Calculated properties

Within r²SCAN+rVV10, BaCaNi3 (space group P3m1) is found to have a states at the Fermi level per eV per atom of its element (Ba 5d) of 0.47, a states at the Fermi level per eV per atom of its element (Ca 3d) of 0.23 and a states at the Fermi level per eV per atom of its element (Ni 3d) of 0.63. Within r2SCAN, the 119Sn Mössbauer spectrum of cubic tin(IV) pyrophosphate (space group Pa$\bar{3}$) is found to have an isomer shift against CaSnO3 or SnO2 (Sn) of -0.56 mm/s, a quadrupole splitting (Sn) of 0.11 mm/s, a field gradient Vzz (Sn) of -1.33 ×10²¹ V/m² and a field gradient's asymmetry (Sn) of 0.00. YNi$_2$Sb$_2$ (space group P4/nmm) was studied in r2SCAN, where its unscreened plasma energy of free electrons equals 3.92 eV, its least unscreened plasma energy over polarisations equals 3.55 eV, its lowest plasmon equals 16.17 eV, its sunlight absorbed by an opaque piece equals 44 %, its daylight through a 10 nm film equals 26 % and its width of hyperbolic range equals 0.00 eV. Within r²SCAN+rVV10, FeTaTe$_5$ (space group Cmcm) is found to have an energy of formation of -0.21 eV per atom. Within r²SCAN+rVV10, Tl$_2$PbI$_4$ (space group C2/m) is found to have an electron mass (along b) of 0.19 m_e, an electron mass (at 4° from the normal to the bc plane) of 0.26 m_e and an electron mass (at 4° from c) of 0.46 m_e. Within r2SCAN, Zn2GaCr3Se8 (space group R-3m) is found to have a band centre from the valence band top (filled shells, Cr 3d) of -2.09 eV, an electrons per atom (filled shells, Se 4p) of 4.7 and a band centre from the valence band top (filled shells, Se 4p) of -2.72 eV. Within r2SCAN, Rb$_5$KAu$_6$ (space group Immm) is found to have a field gradient Vzz (K) of 0.21 ×10²¹ V/m², a field gradient's asymmetry (K) of 0.34, a quadrupole coupling size (K) of 0.300 MHz and a highest NQR line (K) of 0.153 MHz. MnGa$_2$Se$_3$S (space group P1) was studied in r2SCAN, where its elastic constant (C11) equals 57.5 GPa, its elastic constant (C12) equals 26.8 GPa, its elastic constant (C13) equals 34.1 GPa, its elastic constant (C22) equals 57.5 GPa, its elastic constant (C23) equals 33.9 GPa and its elastic constant (C33) equals 60.9 GPa. K$_4$CrO$_4$(NO$_3$)$_2$ (space group P2$_1$/c) was studied in r2SCAN, where its nearest neighbours (N–O) equals 1.25 Å, its nearest neighbours (Cr–O) equals 1.64 Å and its nearest neighbours (K–O) equals 2.65 Å. Within r²SCAN+rVV10, CsGeTaS$_5$ (space group P$\bar{1}$) is found to have a gap slope with pressure of -141 meV/GPa, a calculated gap slope with log volume of 2.56 eV, a calculated least direct gap slope with log volume of 2.34 eV and a hydrostatic bulk modulus of 18.1 GPa. Within r2SCAN, MnPt$_{12}$Sn$_3$ (space group P4/mmm) is found to have a site moments (Mn) of 4.18 μB. MoRhIr$_2$ (space group Ama2) was studied in r2SCAN, where its states at the Fermi level per eV per atom of its element (Mo 4d) equals 0.69, its states at the Fermi level per eV per atom of its element (Rh 4d) equals 0.64 and its states at the Fermi level per eV per atom of its element (Ir 5d) equals 0.51. Ti4AgC3 (space group P63/mmc) was studied in r2SCAN, where its hydrostatic bulk modulus equals 167 GPa. Within r2SCAN, NiPt$_4$Au (space group P4/mmm) is found to have a mean Bader basin volume (Ni) of 9.6 Å³, a mean Bader basin volume (Pt) of 16.0 Å³ and a mean Bader basin volume (Au) of 16.0 Å³. Within r²SCAN+rVV10, C4H12Cl2CoN20 (space group P4nc) is found to have a hole mass (in the ab plane) of 46 m_e and a hole mass (along c) of 14 m_e. Ru2GaGe (space group P4/mmm) was studied in r2SCAN, where its plasma frequency equals 6.96 eV, its rms Fermi velocity equals 7.04 ×10⁵ m/s, its resistivity times mean free path equals 8.96 ×10⁻¹⁶ Ω m², its lowest plasma frequency equals 6.65 eV, its highest plasma frequency equals 7.11 eV and its resistivity times mean free path along best axis equals 8.74 ×10⁻¹⁶ Ω m². scandium bromide (space group R$\bar{3}$) was studied in r²SCAN+rVV10, where its electron density of states mass equals 11 m_e, its effective density of conduction states at 300 K equals 9.4e+20 per cm³, its distance to the next conduction band equals 0.01 eV, its hole mass equals 1.5 m_e, its hole density of states mass equals 3.2 m_e and its effective density of valence states at 300 K equals 1.4e+20 per cm³. Within r2SCAN, cobalt(II) iodate (space group P2$_1$) is found to have a field gradient Vzz (Co) of 9.69 ×10²¹ V/m², a field gradient's asymmetry (Co) of 0.14, a quadrupole coupling size (Co) of 98.4 MHz and a highest NQR line (Co) of 21.0 MHz. Within r2SCAN, YFeGe$_2$ (space group Pnma) is found to have a states at the Fermi level of 0.33 per eV per atom. Sc$_4$BiSb$_3$ (space group I4/mmm) was studied in r²SCAN+rVV10, where its unscreened plasma energy of free electrons equals 2.63 eV, its lowest plasmon equals 15.58 eV, its sunlight absorbed by an opaque piece equals 55 %, its daylight through a 10 nm film equals 28 %, its width of hyperbolic range equals 0.00 eV and its mean interband ε2 from 800 to 2500 nm equals 12. RbCaNpBr$_6$ (space group P$\bar{3}$1c) was studied in r²SCAN+rVV10, where its magnetisation equals 0.14 T. Within r²SCAN+rVV10, AuSbTe (space group P3m1) is found to have a nearest neighbours (Au–Sb) of 2.79 Å and a nearest neighbours (Au–Te) of 2.86 Å. magnesium iodide (space group R$\bar{3}$m) was studied in r²SCAN + SOC, where its valence spin splitting equals 0.00 meV, its valence spin splitting coefficient α equals 0.00 eV Å, its conduction spin splitting equals 0.00 meV and its conduction spin splitting coefficient α equals 0.00 eV Å. RbAgCdBr$_4$ (space group P2$_1$/m) was studied in r²SCAN+rVV10, where its mean electron mass equals 0.35 electron masses.